DFT results

NaCa$_2$AlSe$_4$ (space group #31) / r2SCAN, for one domain at 0 K / magnitude of d$_{33}$ along [001]: 4.2 pC/N
DyZrSb (space group #139) / r2SCAN+rVV10 / cell volume per atom: 25.0 Å³/atom
ZrWCo (space group #74), (1 1 2) surface / DFT-r2SCAN / surface energy γ: 2.63 J/m^2
ordered Ga$_{0.75}$Al$_{0.25}$P (space group #121), (1 1 0) surface / DFT-r2SCAN / surface energy γ: 0.95 J/m^2
CuZn4O5 (space group I-4) / r2SCAN+U+rVV10 / modulus of elasticity in shear: 33 GPa / Young's modulus: 91 GPa
MnBe$_2$B$_2$ (space group #12), (2 0 $\bar{1}$) surface / DFT-r2SCAN / surface energy γ: 1.68 J/m^2
Co$_2$Pt$_3$ (space group #139), (1 0 7) surface / DFT-r2SCAN / surface energy γ: 1.86 J/m^2
NaCuMgTiO$_4$ (space group #11) / r2SCAN+U (remark: without LO-TO splitting) / ω$_{max}$(Γ): 734 1/cm
CsZnScS3 (space group Pnma) / r2SCAN+rVV10 / net magnetic moment μ: 0.00 μB per atom
Ru3OsSi4 (space group R-3m) / DFT-r2SCAN / modulus of elasticity in shear: 120 GPa / Young's modulus: 317 GPa
Ti$_7$O$_{11}$ (space group #12) / DFT-r2SCAN / compression modulus: 179 GPa
Li$_2$AgAu (space group #225), (1 1 0) surface / DFT-PBEsol / surface energy γ: 0.80 J/m^2
Cu$_2$PdO$_2$ (space group #10) / r2SCAN+U / formation energy per atom: -0.50 eV per atom
ordered Mg$_{0.5}$Zn$_{0.5}$O (space group #33) / DFT-HSE06 / cell volume per atom: 11.9 Å³/atom
Ta$_2$W$_3$Ge$_2$Si$_8$ (space group #5), (1 3 $\bar{2}$) surface / r2SCAN+rVV10 / surface energy γ: 1.94 J/m^2
ZnSiSb2 (space group I-42d) / r2SCANh / calculated smallest direct band-gap energy E$_g$,dir: 1.43 eV / calculated electronic band gap E$_g$ with SOC included: 1.06 eV / density: 5.12 g/cc / energy above the convex hull of competing phases: 44 meV atom⁻¹
CaRu$_4$B$_4$ (space group #86) / DFT-PBEsol / modulus of elasticity in shear: 88 GPa / Young's modulus: 233 GPa
ZnIn$_5$O$_8$ (space group #216), (1 1 1) surface / r2SCAN+rVV10 / surface energy γ: 0.87 J/m^2
K3CoO4 (space group Fmm2) / r2SCAN+U / formation energy per atom: -1.30 eV per atom
CaAl$_2$C$_2$ (space group #194) / DFT-r2SCAN / cell volume per atom: 13.0 Å³/atom
Cs4BiFeO6 (space group Amm2) / r2SCAN+U / highest magnetic moment on any atom: 3.69 Bohr magnetons / volume magnetization μ$_{0M}$: 0.00 T / energy by which FM order is favored over the best competing order: -6 meV per magnetic atom
Mg$_2$TiO$_3$ (space group #2) / DFT-r2SCAN / modulus of elasticity in shear: 117 GPa / Young's modulus: 287 GPa
Rb2In2TeS3 (space group C2/c) / DFT-HSE06 / calculated smallest direct band-gap energy E$_g$,dir: 2.72 eV
Nb$_{12}$Ge$_3$Sb (space group #65) / DFT-r2SCAN / formation energy per atom: -0.33 eV per atom